Relaxed structures from a DFT study of Ge on Al's site at the Sb core of the 30° Shockley partial in AlSb (F-43m)

They can include metastable forms and reference structures, such as a clean host or a free molecule. Learned potentials proposed many of the starting structures, and made any amorphous part.

The defect in the dipole's cell (Al287GeSb288, charge -1), relaxed in r2SCAN:
576
Lattice="23.3494 -21.4254 1.0394 22.1577 21.4254 -0.9375 0 0 17.4789" pbc="T T T"
Sb 13.611 10.249 -0.401
Al 16.154 11.13 -0.263
Al 31.322 11.113 -0.34
Sb 18.729 6.681 -0.213
Sb 26.311 6.668 -0.178
Al 21.259 7.561 -0.177
Al 28.825 7.56 -0.237
Sb 21.228 10.236 -0.19
Sb 28.798 10.232 -0.235
Al 23.754 11.121 -0.183
Sb 16.181 13.812 -0.234
Al 18.72 14.698 -0.155
Al 26.27 14.684 -0.17
Al 18.798 4.007 -0.142
Al 26.386 3.997 -0.119
Sb 23.749 13.797 -0.146
Sb 18.791 17.375 -0.063
Sb 26.298 17.36 -0.092
Al 16.568 0.447 0.041
Al 24 0.433 0.037
Al 21.331 18.281 -0.035
Sb 14.117 -0.508 0.132
Al 14.197 -3.197 0.263
Al 29.271 -3.115 0.251
Sb 31.912 -7.56 0.419
Sb 11.781 -4.283 0.403
Sb 34.465 -3.907 0.415
Al 34.444 -6.611 0.523
Sb 9.046 -7.669 0.654
Al 6.644 -3.152 0.788
Al 37.026 -3.062 0.909
Sb 6.7 -0.458 0.933
Al 4.254 0.482 1.045
Sb 44.901 -0.463 1.166
Al 42.402 0.448 1.23
Sb 4.611 3.141 1.319
Sb 37.195 -0.403 1.364
Al 7.181 4.007 1.394
Sb 7.239 6.688 1.492
Al 37.578 4.091 1.612
Sb 37.616 6.753 1.646
Al 9.791 7.546 1.699
Sb 12.439 3.059 1.822
Sb 35.073 3.262 1.807
Al 32.589 7.619 1.803
Sb 32.562 10.276 1.842
Al 12.344 11.172 1.759
Al 14.964 3.998 1.949
Sb 14.91 6.678 1.865
Sb 30.095 6.68 1.939
Sb 17.428 10.244 1.935
Ge 10.87 -6.226 1.963
Sb 10.429 -0.72 2.013
Al 30.16 4.005 2.004
Sb 22.523 6.667 2.017
Al 17.446 7.566 1.958
Al 25.044 7.551 2.008
Sb 25.006 10.221 1.999
Al 19.962 11.128 1.993
Al 27.523 11.109 1.957
Sb 19.975 13.805 2.033
Sb 27.446 13.773 2.029
Sb 32.742 -0.45 2.118
Sb 20.075 3.111 2.066
Sb 27.654 3.107 2.069
Al 22.597 3.995 2.08
Al 22.504 14.696 2.053
Sb 22.559 17.373 2.144
Al 25.085 18.277 2.121
Sb 25.303 -0.459 2.217
Al 12.8 0.424 2.243
Al 20.237 0.442 2.24
Al 27.813 0.436 2.179
Sb 17.732 -0.453 2.287
Sb 20.402 -18.297 2.391
Al 22.921 -17.391 2.355
Sb 22.993 -14.715 2.436
Al 25.52 -13.824 2.448
Al 22.985 -6.69 2.443
Sb 22.93 -4.016 2.37
Al 17.879 -3.128 2.395
Al 25.45 -3.13 2.377
Al 17.97 -13.8 2.499
Sb 17.975 -11.132 2.52
Sb 25.547 -11.147 2.477
Al 28.078 -10.26 2.527
Al 20.49 -10.247 2.476
Sb 20.465 -7.574 2.454
Sb 28.073 -7.582 2.496
Al 15.436 -6.696 2.493
Sb 15.378 -4.027 2.498
Sb 30.566 -4.009 2.478
Al 33.092 -3.073 2.531
Al 12.928 -10.309 2.632
Al 30.605 -6.687 2.579
Al 10.438 -3.395 2.566
Al 35.057 0.724 2.616
Sb 33.166 -11.181 2.687
Sb 12.964 -7.655 2.75
Sb 35.715 -7.555 2.739
Al 7.789 -6.783 2.846
Sb 7.881 -4.106 2.91
Al 38.265 -6.7 2.98
Al 8.181 0.452 2.996
Sb 38.325 -4.021 3.069
Al 40.888 -3.142 3.17
Sb 3.083 -0.464 3.238
Al 0.592 0.456 3.3
Sb 41.152 -0.472 3.396
Al 38.655 0.404 3.5
Sb 8.501 3.082 3.565
Sb 38.802 3.106 3.745
Al 11.079 3.905 3.938
Sb 11.076 6.612 3.913
Al 36.367 7.623 3.856
Al 33.871 4.183 4.005
Sb 33.83 6.82 3.996
Al 13.609 7.551 4.026
Sb 13.611 10.248 3.97
Al 31.306 11.152 4.046
Al 28.835 7.569 4.129
Sb 28.796 10.24 4.13
Al 16.151 11.136 4.109
Sb 16.172 13.82 4.14
Sb 16.255 3.11 4.175
Sb 31.427 3.109 4.176
Al 18.79 3.998 4.232
Al 26.387 3.998 4.248
Sb 18.722 6.673 4.159
Sb 26.319 6.671 4.189
Al 21.253 7.557 4.195
Sb 21.227 10.233 4.181
Al 23.753 11.122 4.189
Sb 23.737 13.799 4.239
Al 18.712 14.699 4.221
Al 26.25 14.696 4.223
Al 31.522 0.414 4.328
Sb 23.875 3.107 4.273
Sb 18.771 17.376 4.32
Sb 26.337 17.376 4.279
Al 21.308 18.279 4.342
Sb 21.536 -0.456 4.413
Sb 29.021 -0.46 4.41
Al 16.405 0.444 4.439
Al 24.039 0.436 4.394
Sb 24.166 -18.291 4.535
Al 21.66 -3.129 4.546
Al 19.146 -17.397 4.592
Al 26.703 -17.387 4.551
Sb 26.782 -14.71 4.637
Al 21.731 -13.822 4.628
Sb 24.258 -7.581 4.635
Al 19.197 -6.697 4.641
Sb 19.151 -4.023 4.578
Sb 26.732 -4.023 4.585
Al 29.256 -3.122 4.628
Sb 13.879 -0.471 4.554
Sb 19.213 -14.718 4.666
Al 29.322 -13.825 4.706
Sb 21.75 -11.145 4.658
Sb 29.36 -11.142 4.725
Al 16.714 -10.251 4.714
Al 24.273 -10.257 4.658
Sb 16.68 -7.582 4.691
Al 26.786 -6.697 4.666
Al 14.093 -3.142 4.677
Sb 14.204 -11.146 4.81
Al 31.9 -10.252 4.846
Sb 31.917 -7.557 4.788
Sb 34.485 -3.905 4.779
Al 11.653 -6.707 4.905
Al 34.451 -6.61 4.888
Sb 11.596 -4.001 4.902
Sb 9.126 -7.61 5.005
Al 6.71 -3.159 5.132
Sb 6.98 -0.473 5.237
Al 35.117 0.722 5.232
Al 37.068 -3.096 5.258
Al 4.452 0.45 5.376
Sb 44.822 -0.463 5.561
Al 42.325 0.45 5.637
Sb 37.432 -0.47 5.713
Sb 4.64 3.126 5.678
Al 7.197 4.003 5.743
Sb 7.249 6.686 5.851
Al 37.607 4.086 5.951
Sb 37.629 6.746 6.018
Sb 35.118 3.237 6.133
Al 9.797 7.547 6.061
Al 12.344 11.175 6.128
Sb 12.399 3.043 6.216
Sb 14.898 6.661 6.24
Al 32.582 7.634 6.207
Sb 32.568 10.29 6.217
Al 14.944 3.976 6.328
Al 30.15 4.011 6.342
Sb 30.09 6.686 6.309
Al 17.437 7.556 6.329
Sb 17.424 10.236 6.303
Al 27.532 11.111 6.328
Sb 20.082 3.112 6.433
Sb 27.646 3.108 6.439
Al 22.603 3.997 6.449
Sb 22.529 6.67 6.385
Al 25.051 7.555 6.374
Sb 25.012 10.227 6.368
Al 19.959 11.122 6.363
Sb 19.969 13.799 6.404
Sb 27.515 13.781 6.376
Al 22.494 14.696 6.43
Sb 32.962 -0.39 6.471
Sb 22.565 17.373 6.505
Al 25.091 18.285 6.477
Sb 17.76 -0.46 6.589
Sb 25.272 -0.463 6.609
Al 20.258 0.442 6.573
Al 27.771 0.436 6.581
Al 22.909 -17.39 6.729
Sb 22.926 -4.018 6.747
Sb 20.385 -18.296 6.765
Sb 22.987 -14.713 6.807
Al 25.514 -13.816 6.82
Sb 25.549 -11.139 6.846
Al 20.491 -10.248 6.848
Sb 20.467 -7.576 6.83
Al 22.986 -6.692 6.814
Sb 15.383 -4.045 6.835
Sb 30.592 -3.988 6.842
Al 17.88 -3.134 6.752
Al 25.445 -3.132 6.751
Al 12.666 0.42 6.8
Al 17.978 -13.799 6.865
Sb 17.975 -11.13 6.893
Al 28.082 -10.252 6.898
Sb 28.083 -7.572 6.865
Al 15.417 -6.721 6.894
Al 30.618 -6.671 6.946
Al 33.123 -3.039 6.887
Al 12.939 -10.286 7.01
Sb 33.168 -11.181 7.055
Sb 12.918 -7.633 7.056
Sb 35.711 -7.553 7.112
Al 7.874 -6.773 7.221
Al 10.381 -3.28 7.193
Sb 7.867 -4.108 7.309
Al 38.258 -6.695 7.362
Sb 38.306 -4.013 7.468
Sb 3.127 -0.454 7.531
Al 40.866 -3.132 7.554
Al 0.629 0.458 7.616
Al 8.004 0.482 7.554
Sb 10.371 -0.664 7.814
Sb 41.058 -0.455 7.82
Al 38.553 0.479 7.962
Sb 8.463 3.113 7.954
Sb 38.786 3.153 8.133
Al 36.368 7.617 8.226
Al 11.056 3.923 8.323
Al 33.869 4.063 8.347
Sb 11.065 6.624 8.287
Sb 13.61 10.249 8.339
Sb 33.855 6.733 8.354
Al 13.604 7.554 8.397
Al 31.302 11.143 8.417
Sb 16.276 3.11 8.541
Sb 31.393 3.137 8.534
Sb 18.73 6.682 8.527
Al 28.828 7.558 8.504
Sb 28.794 10.229 8.502
Al 16.153 11.131 8.477
Sb 16.177 13.813 8.508
Al 31.608 0.475 8.615
Sb 23.872 3.105 8.647
Al 18.8 4.009 8.598
Al 26.387 3.998 8.621
Sb 26.312 6.67 8.562
Al 21.26 7.563 8.564
Sb 21.23 10.237 8.551
Al 23.756 11.123 8.559
Sb 23.757 13.799 8.601
Al 18.716 14.698 8.59
Al 26.28 14.686 8.576
Sb 26.302 17.363 8.648
Sb 29.1 -0.449 8.744
Sb 18.789 17.375 8.678
Al 21.329 18.283 8.706
Sb 21.49 -0.454 8.795
Al 24 0.433 8.777
Al 16.571 0.451 8.783
Sb 24.175 -18.29 8.895
Al 26.713 -17.39 8.906
Al 21.647 -3.126 8.918
Sb 14.118 -0.495 8.872
Al 19.146 -17.392 8.971
Sb 19.213 -14.715 9.038
Sb 26.786 -14.713 8.997
Al 21.731 -13.821 9.001
Sb 21.755 -11.144 9.027
Al 24.278 -10.254 9.029
Sb 24.267 -7.578 9.004
Al 19.198 -6.693 9.016
Al 26.794 -6.691 9.034
Sb 19.136 -4.017 8.951
Sb 26.745 -4.015 8.951
Al 14.144 -3.181 9.036
Al 29.272 -3.116 8.99
Al 29.327 -13.835 9.07
Sb 29.36 -11.149 9.093
Al 16.709 -10.255 9.091
Sb 16.686 -7.583 9.075
Sb 14.195 -11.143 9.191
Al 31.899 -10.256 9.215
Sb 31.912 -7.56 9.158
Sb 11.713 -4.243 9.245
Sb 34.465 -3.907 9.154
Al 11.693 -6.875 9.283
Al 34.443 -6.611 9.262
Sb 9.137 -7.628 9.389
Al 6.651 -3.157 9.511
Al 37.026 -3.062 9.649
Sb 6.701 -0.461 9.671
Al 4.253 0.482 9.785
Sb 44.901 -0.462 9.906
Al 42.402 0.449 9.97
Sb 37.195 -0.403 10.104
Sb 4.61 3.141 10.058
Al 7.179 4.01 10.134
Sb 7.238 6.69 10.233
Al 37.58 4.087 10.355
Sb 37.62 6.748 10.398
Al 9.79 7.546 10.439
Sb 35.074 3.261 10.548
Al 32.592 7.631 10.545
Al 12.343 11.172 10.499
Sb 12.44 3.069 10.563
Sb 14.911 6.681 10.605
Sb 32.576 10.289 10.578
Sb 10.439 -0.678 10.74
Al 14.968 4.001 10.689
Al 30.162 4.009 10.744
Sb 30.099 6.684 10.68
Al 17.448 7.567 10.698
Al 25.051 7.558 10.748
Sb 17.43 10.246 10.675
Sb 25.017 10.231 10.739
Al 19.964 11.129 10.734
Al 27.538 11.117 10.698
Sb 27.532 13.788 10.742
Sb 20.077 3.113 10.806
Sb 27.656 3.11 10.809
Al 22.599 3.999 10.82
Sb 22.528 6.672 10.757
Sb 19.978 13.807 10.774
Al 22.508 14.697 10.795
Sb 32.742 -0.449 10.859
Al 27.815 0.438 10.919
Sb 22.561 17.374 10.884
Al 25.087 18.278 10.86
Sb 17.732 -0.454 11.028
Sb 25.305 -0.458 10.956
Al 12.823 0.44 10.992
Al 20.237 0.443 10.98
Sb 20.401 -18.296 11.131
Al 22.921 -17.39 11.095
Sb 22.936 -4.016 11.107
Al 17.875 -3.13 11.137
Al 25.455 -3.128 11.115
Sb 22.992 -14.715 11.176
Al 17.974 -13.804 11.238
Al 25.52 -13.824 11.188
Sb 25.547 -11.146 11.217
Al 20.495 -10.249 11.215
Sb 20.477 -7.577 11.196
Sb 28.073 -7.582 11.235
Al 22.994 -6.69 11.18
Sb 15.377 -4.039 11.236
Sb 30.566 -4.009 11.217
Sb 17.982 -11.137 11.261
Al 28.078 -10.26 11.266
Al 15.426 -6.72 11.278
Al 30.605 -6.687 11.318
Al 33.091 -3.073 11.27
Sb 33.165 -11.181 11.427
Al 12.951 -10.282 11.414
Al 10.412 -3.296 11.362
Al 35.057 0.723 11.357
Sb 12.929 -7.625 11.481
Sb 35.713 -7.555 11.48
Al 7.893 -6.761 11.599
Sb 7.892 -4.095 11.646
Al 38.261 -6.699 11.721
Al 8.167 0.451 11.741
Sb 38.324 -4.02 11.809
Al 40.886 -3.142 11.91
Sb 3.083 -0.463 11.979
Al 0.591 0.457 12.04
Sb 41.152 -0.472 12.136
Al 38.655 0.403 12.24
Sb 8.502 3.08 12.302
Sb 38.803 3.103 12.487
Al 36.368 7.637 12.602
Al 11.081 3.905 12.683
Al 33.872 4.187 12.743
Sb 11.075 6.612 12.654
Sb 33.834 6.824 12.735
Sb 13.611 10.248 12.709
Al 13.609 7.551 12.767
Al 16.15 11.136 12.848
Al 31.32 11.153 12.791
Sb 16.256 3.109 12.915
Sb 31.429 3.113 12.916
Sb 18.724 6.675 12.898
Sb 26.324 6.675 12.93
Al 21.256 7.56 12.935
Al 28.839 7.574 12.871
Sb 21.232 10.236 12.92
Sb 28.807 10.244 12.87
Al 23.76 11.125 12.928
Sb 16.171 13.82 12.879
Al 26.295 14.692 12.943
Sb 23.878 3.11 13.013
Al 18.791 3.999 12.972
Al 26.389 4.001 12.988
Sb 23.769 13.803 12.967
Al 18.711 14.699 12.96
Sb 26.345 17.374 13.014
Sb 29.022 -0.458 13.149
Al 24.041 0.439 13.133
Al 31.522 0.417 13.068
Sb 18.771 17.376 13.059
Al 21.309 18.28 13.08
Sb 21.539 -0.454 13.153
Al 16.406 0.443 13.182
Sb 24.166 -18.29 13.275
Al 19.146 -17.396 13.333
Al 26.703 -17.387 13.291
Sb 19.164 -4.022 13.31
Sb 26.733 -4.022 13.325
Al 21.668 -3.126 13.282
Sb 13.88 -0.476 13.299
Sb 19.214 -14.718 13.408
Sb 26.781 -14.71 13.377
Al 21.731 -13.822 13.369
Al 29.321 -13.826 13.448
Sb 21.75 -11.145 13.399
Al 24.274 -10.256 13.398
Sb 16.706 -7.586 13.445
Sb 24.262 -7.58 13.376
Al 19.208 -6.696 13.381
Al 26.789 -6.696 13.406
Al 14.098 -3.15 13.417
Al 29.257 -3.12 13.368
Sb 29.359 -11.142 13.465
Al 16.717 -10.25 13.452
Sb 31.915 -7.557 13.528
Sb 34.483 -3.905 13.519
Sb 14.21 -11.137 13.579
Al 31.899 -10.252 13.586
Al 34.449 -6.611 13.629
Sb 11.6 -4.037 13.616
Al 11.733 -6.753 13.732
Sb 9.183 -7.606 13.751
Al 6.715 -3.16 13.876
Al 37.067 -3.096 13.998
Sb 6.978 -0.476 13.982
Al 35.117 0.722 13.972
Al 4.451 0.451 14.116
Sb 44.821 -0.462 14.3
Al 42.324 0.451 14.377
Sb 4.641 3.125 14.418
Sb 37.432 -0.47 14.453
Al 7.199 3.998 14.485
Sb 7.25 6.682 14.59
Al 37.607 4.088 14.691
Sb 37.63 6.746 14.758
Al 9.796 7.546 14.802
Sb 35.118 3.238 14.871
Al 32.593 7.656 14.943
Sb 32.615 10.31 14.947
Al 12.343 11.175 14.868
Sb 12.399 3.037 14.958
Sb 14.897 6.66 14.98
Sb 30.099 6.697 15.05
Sb 17.425 10.236 15.041
Al 14.943 3.974 15.068
Al 30.153 4.021 15.081
Sb 22.531 6.673 15.124
Al 17.437 7.555 15.067
Al 25.053 7.558 15.114
Sb 25.018 10.231 15.108
Al 19.961 11.122 15.101
Al 27.54 11.113 15.067
Sb 19.977 13.8 15.136
Sb 27.532 13.783 15.115
Sb 32.962 -0.389 15.211
Sb 20.084 3.114 15.172
Sb 27.65 3.113 15.178
Al 22.604 3.999 15.188
Al 22.505 14.695 15.155
Sb 22.568 17.372 15.24
Al 25.094 18.282 15.214
Sb 17.762 -0.462 15.328
Sb 25.274 -0.46 15.348
Al 20.258 0.444 15.312
Al 27.773 0.44 15.32
Sb 20.385 -18.295 15.506
Al 22.909 -17.389 15.469
Sb 22.987 -14.713 15.548
Sb 15.412 -4.079 15.546
Sb 22.928 -4.017 15.486
Al 17.887 -3.138 15.479
Al 25.446 -3.13 15.491
Al 12.661 0.412 15.545
Al 17.978 -13.794 15.606
Al 25.514 -13.815 15.56
Sb 17.974 -11.126 15.638
Sb 25.548 -11.138 15.587
Al 28.081 -10.252 15.639
Al 20.489 -10.247 15.589
Sb 20.474 -7.574 15.57
Sb 28.082 -7.571 15.606
Al 15.316 -6.773 15.591
Al 22.99 -6.69 15.555
Sb 30.591 -3.987 15.582
Al 33.122 -3.038 15.627
Al 12.954 -10.112 15.729
Al 30.617 -6.671 15.686
Sb 33.167 -11.181 15.794
Sb 35.711 -7.553 15.852
Al 7.891 -6.756 15.936
Al 10.375 -3.303 15.899
Sb 12.821 -7.491 16.01
Al 38.257 -6.695 16.101
Sb 7.86 -4.102 16.06
Sb 38.306 -4.014 16.207
Al 40.866 -3.132 16.293
Sb 3.127 -0.456 16.27
Al 8.017 0.471 16.298
Al 0.629 0.457 16.355
Sb 10.377 -0.688 16.566
Sb 41.058 -0.455 16.559
Al 38.553 0.479 16.701
Sb 8.466 3.105 16.694
Sb 38.785 3.153 16.872
Sb 11.066 6.622 17.027
Al 36.364 7.637 16.953
Al 11.057 3.921 17.064
Al 33.869 4.066 17.085
Sb 33.857 6.735 17.089
Al 13.604 7.553 17.136
Sb 16.275 3.107 17.28
Sb 31.393 3.138 17.273
Al 31.608 0.476 17.354
Sb 23.872 3.105 17.386
Sb 21.49 -0.454 17.534
Sb 29.1 -0.449 17.483
Sb 24.176 -18.291 17.634
Al 26.714 -17.39 17.646
Al 19.145 -17.39 17.711
Sb 26.786 -14.713 17.737
Al 21.73 -13.819 17.742
Sb 24.266 -7.577 17.747
Al 19.186 -6.694 17.747
Sb 19.135 -4.017 17.686
Sb 26.743 -4.014 17.692
Al 21.645 -3.126 17.657
Sb 19.212 -14.712 17.779
Al 29.328 -13.836 17.809
Sb 21.753 -11.143 17.768
Sb 29.361 -11.15 17.832
Al 24.276 -10.253 17.769
Al 16.697 -10.242 17.833
Sb 16.675 -7.572 17.771
Al 26.793 -6.69 17.775
Sb 14.18 -11.124 17.888
Al 31.899 -10.256 17.954
